a-Ga-Zn-O (cation ratio Ga:Zn = 2:1), O atom (bonded to 2 Ga and 1 Zn; 2.60 Å from the defect) at an O vacancy holding two H (charge 0; as two H on metals; the missing O was bonded to 2 Ga and 2 Zn; nearest metals Zn at 1.7 Å, Ga at 2.0 Å, Ga at 2.2 Å, Zn at 2.4 Å and Zn at 3.5 Å) by LAK on r²SCAN geometries (remark: such values missed their lab check; a learned potential made the glass) => ¹⁷O quadrupolar coupling constant C_Q 4.82 MHz
amorphous multicomponent oxide with In, Ga and Zn cations in a mole ratio of 1:1:4, O atom (bonded to 2 In and 2 Zn; 3.92 Å from the defect) at interstitial H (charge +1; as a hydroxyl; nearest metals Zn at 2.4 Å, Zn at 2.5 Å, Zn at 2.5 Å, Zn at 2.7 Å and In at 3.2 Å) by HSE06 on r²SCAN geometries (remark: such values missed their lab check; a learned potential made the glass) => ¹⁷O quadrupolar coupling constant C_Q -1.41 MHz